Calculated properties

With PET-OMat-S (machine-learned potential), we obtain for rhombohedral IrCsSe₂ (R3m) a VRH shear modulus G of 28.94 GPa, a VRH Young's modulus of 73.63 GPa, a C11 of 110.9 GPa, a C12 of 38.44 GPa, a C13 of 28.82 GPa and a C33 of 79.48 GPa.